Formula & Space group & Case & Functional & Spin-up minus spin-down electron count in the atom's Voronoi cell [electrons] \\
\hline
diamond cubic Si & Fd-3m & Ga on Si's site next to interstitial C, charge 0, spin 1/2, about C2v symmetry, nucleus: Si with 4 Si at 2.36 to 2.37 Å, 4.95 Å from the atom with the most spin, mean of 4 alike & r2SCAN on HSE06 geometries & 0.002 \\